Simulation summary

a-In–Ga–Zn–O with cation ratio In:Ga:Zn = 1:2:1, O atom (bonded to 2 Ga and 1 Zn; 3.95 Å from the defect) at an O vacancy (charge +2; the missing O was bonded to 1 In and 2 Ga; nearest metals In at 1.8 Å, Ga at 1.9 Å, Ga at 2.2 Å, Ga at 3.5 Å and Zn at 3.7 Å); HSE06 on r2SCAN geometries (remark: such values missed their lab check; a learned potential made the glass; includes a lasting rearrangement of the glass); quadrupole coupling C_Q of ¹⁷O: 3.33 MHz
c-CH2CHCHCHCHCH/Ru(0001); rev-vdW-DF2; net Bader charge on the adsorbate: -0.36 e; work function change on adsorption (one adsorbate per 1.02 nm²): -0.93 eV; highest harmonic wavenumber of the adsorbate: 3058 cm-1